Computed values

Task: estimate the r²SCAN result for monoclinic SO3 (sulphur trioxide) (space group #14).
Answer: r2SCAN gap without the coupling 6.16 eV

Task: estimate the r²SCAN result for WMoCr2 (space group P4/mmm).
Answer: mean interband ε2 from 800 to 2500 nm 39

Task: estimate the r²SCAN result for hexagonal AlCuSm (space group #189).
Answer: interband ε2 (0.5 eV) 51, interband ε2 (0.75 eV) 39, interband ε2 (1 eV) 36, interband ε2 (1.25 eV) 28, interband ε2 (1.5 eV) 28 and interband ε2 (2 eV) 21

Q: What does r²SCAN give for Zr3MoRh2 (space group P-3m1)?
A: The reflectance (450 nm) is 54 %, the reflectance (550 nm) is 53 %, the reflectance (633 nm) is 58 % and the reflectance (650 nm) is 59 %.

Task: estimate the r2SCAN + SOC result for C20H13BrO2S (space group P-1).
Answer: valence spin splitting 0.00 meV, valence spin splitting coefficient α 0.00 eV Å, conduction spin splitting 0.00 meV and conduction spin splitting coefficient α 0.00 eV Å

Task: estimate the r²SCAN result for orthorhombic Fe3Pt (space group #63).
Answer: interband ε2 (3 eV) 15 and interband ε2 (5 eV) 6.4

Q: What does r2SCAN+U+rVV10 give for MnCrSnCl6 (space group Cc)?
A: The nearest neighbours (Cr–Cl) is 2.40 Å, the nearest neighbours (Mn–Cl) is 2.50 Å and the nearest neighbours (Sn–Cl) is 2.67 Å.

Task: estimate the r2SCAN+rVV10 result for rhombohedral As2SeTe2 (space group #166).
Answer: mean Bader basin volume (As) 19.3 Å³, mean Bader basin volume (Te) 35.1 Å³ and mean Bader basin volume (Se) 24.4 Å³